Computed values

formula & space group & method & total magnetic moment per atom [μ_B/atom] \\
\hline
Rb2HgAcF8 & P-1 & r2SCAN & 0.08 \\
hexagonal V$_{12}$As$_{7}$ & P$\bar{6}$ & r2SCAN & 0.03 \\